First-principles data

According to ωB97M-V//ωB97X-D3(BJ), gaseous ReO2Me (name: methyldioxorhenium) has a vertical ionization potential of 9.35 eV.
At the B3LYP-D4/C-PCM level, the fourth transition state in the aqueous cleavage of the Si-O bond of SiF-O at a corner of the cage Si4O6, whose other corners bear H (a cluster model of SiO2) by H3PO4 (3 further explicit waters, etchant at 1 mol/L, associative path; at this point: Si-O breaks) shows a distance between the central Si and the leaving O of 2.336 Å and a magnitude of the imaginary vibrational frequency of 78 cm-1.
At the r2SCAN+rVV10 level, one CH4 molecule in densified amorphous SiO2 (at one cell's bottleneck, in a ring of 8 Si and 8 O atoms, centred 1.65 Å from the nearest atom of the undisturbed glass, closest contact H to O 1.94 Å) (remark: the glass is a bond-switching model) shows a distance covered in the barrier-crossing hop of 6.6 Å, a maximum net displacement of a glass atom in the jump over the barrier of 0.6 Å, a diffusion barrier of that individual hop from its less stable site, with coarser settings of 1.16 eV and a single-hop migration barrier from the deeper site (coarser settings) of 2.65 eV.
According to scalar-relativistic r2SCAN, a free pair of neutral cobalt and cadmium atoms (lowest-energy electronic state found) has an energy of the HOMO with the atoms 1.3 Å apart of -4.01 eV, an energy of the HOMO with the atoms 1.4 Å apart of -3.60 eV, an energy of the HOMO with the atoms 1.5 Å apart of -3.85 eV, an energy of the HOMO with the atoms 1.6 Å apart of -3.87 eV, an energy of the HOMO with the atoms 1.8 Å apart of -4.05 eV and an energy of the HOMO with the atoms 2 Å apart of -4.17 eV.